DFT results

According to r²SCAN-D4//ωB97X-D3(BJ), the gas-phase reaction Si(OCH3)3(CH2CH2CH3) + cyclo[CH2SiH2CH2SiH2] → Si(OCH3)2(CH2CH2CH3)(CH2SiH2CH2SiH2OCH3) (second reactant: a molecular model of a carbosilane ring of two Si; surface modeled: a low-k organosilicate) (remark: not checked against measurements) has a reaction enthalpy at 298 K of -84.9 kJ/mol.
At the PW6B95-D3(BJ)//ωB97X-D3(BJ) level, the vapor-phase conversion of TaBr$_5$ and CH$_3$ into TaBr$_4$ and CH$_3$Br by an abstraction mechanism (remark: the same calculation in ωB97M-V missed its lab check on transition metals' reaction enthalpies; strong spin-orbit coupling is left out) shows a reaction enthalpy at 298 K of -20.7 kJ/mol.
According to ωB97M-V//PBE0-D3(BJ), the gas-phase reaction Zr(tBu)4 → ZrH(tBu)3 + Me2C=CH2 (remark: not checked against measurements) has a reaction enthalpy at 298 K of 88.0 kJ/mol, a Gibbs energy of reaction at 298 K and 1 bar of 33 kJ/mol, a Gibbs energy of reaction at 500 K and 1 bar of -6 kJ/mol and a Gibbs energy of reaction at 700 K and 1 bar of -44 kJ/mol.
According to PBE0-D3(BJ), the gas-phase reaction Mg(iPr-amd)2 + HF → MgF(iPr-amd) + HiPr-amd (iPr-amd: N,N'-diisopropylacetamidinato) (remark: not checked against measurements) has a reaction enthalpy at 298 K of -5.2 kJ/mol and a reaction entropy at 298 K and 1 bar of 63 J/(mol K).
According to PBE0-D3(BJ), the gas-phase reaction Al(acac)(CH3)2 → Al(acac)(CH3) + CH3 (acac: acetylacetonate) (remark: not checked against measurements) has a reaction enthalpy at 298 K of 320.4 kJ/mol and a reaction entropy at 298 K and 1 bar of 156 J/(mol K).
According to ωB97M-V//ωB97X-D3(BJ), the gas-phase reaction MoO2Br2 + cyclo[NHSiH2NHSiH2] → MoO2(cyclo[NSiH2NHSiH2])Br + HBr (second reactant: a molecular model of a silazane ring of two Si; surface modeled: silicon nitride) (remark: not checked against measurements; a structure keeps a stray imaginary mode) has a reaction enthalpy at 298 K of 14.9 kJ/mol, a Gibbs energy of reaction at 100 °C and 1 bar of 22.6 kJ/mol, a Gibbs energy of reaction at 200 °C and 1 bar of 25.4 kJ/mol, a Gibbs energy of reaction at 300 °C and 1 bar of 28.1 kJ/mol and a Gibbs energy of reaction at 400 °C and 1 bar of 30.9 kJ/mol.
According to r²SCAN-D4//ωB97X-D3(BJ), the gas-phase ligand exchange Al(CH3CH(CH3)O)(CH3)2 + BH3 → AlH(CH3CH(CH3)O)(CH3) + BH2CH3 (remark: not checked against measurements) has a reaction enthalpy at 298 K of -13.0 kJ/mol.
According to optB88-vdW//PBE0-D3(BJ), the gas-phase reaction Al(CH3CH(CH2)CH3)2I → Al(CH3CH(CH2)CH3)2 + I (remark: not checked against measurements) has a reaction enthalpy at 298 K of 347.7 kJ/mol.
At the r²SCAN-D4//PBE0-D3(BJ) level, the gas-phase reaction InH2Br → InH + HBr (remark: not checked against measurements) shows a reaction enthalpy at 298 K of 154.7 kJ/mol.
At the ωB97M(2)//PBE0-D3(BJ) level, the gas-phase reaction Mo(NEtMe)6 → Mo(NHMe)(NEtMe)5 + C2H4 (remark: not checked against measurements) shows a reaction enthalpy at 298 K of 73.8 kJ/mol.
At the rev-vdW-DF2//PBE0-D3(BJ) level, the gas-phase reaction Si2H6 → SiH3SiH + H2 (remark: not checked against measurements) shows a reaction enthalpy at 298 K of 222.9 kJ/mol.
At the ωB97M(2)//PBE0-D3(BJ) level, the gas-phase reaction cyclo[C(CHCH3)CHCHCHCH] → cyclo[C(CHCH2)CHCHCHCH] + H shows a reaction enthalpy at 298 K of 336.5 kJ/mol.
According to PBE0-D3(BJ)//ωB97X-D3(BJ), the formation of Ta(SiF$_2$I)I$_4$ from TaI$_5$ and SiF$_2$ via gas-phase insertion (remark: the same calculation in ωB97M-V missed its lab check on transition metals' reaction enthalpies; the bond is only partly broken in the product) has a reaction enthalpy at 298 K of -136.4 kJ/mol.
According to PW6B95-D3(BJ)//ωB97X-D3(BJ), the gas-phase ligand exchange Ir(acac)(CO)2 + AlI3 → IrI(CO)2 + Al(acac)I2 (acac: acetylacetonate) (remark: not checked against measurements) has a reaction enthalpy at 298 K of -74.6 kJ/mol.
According to PBE0-D3(BJ)//ωB97X-D3(BJ), the homogeneous gas reaction in which SiCl$_4$ and Al(C$_2$H$_5$)$_3$ swap ligands to yield SiCl$_3$CH$_2$CH$_3$ and Al(C$_2$H$_5$)$_2$Cl (remark: not checked against measurements) has a reaction enthalpy at 298 K of -116.2 kJ/mol.
At the r²SCAN-D4//PBE0-D3(BJ) level, the gas-phase reaction SiH3(NiPr2) → SiH4 + iPrN=CMe2 (remark: not checked against measurements) shows a reaction enthalpy at 298 K of 101.1 kJ/mol.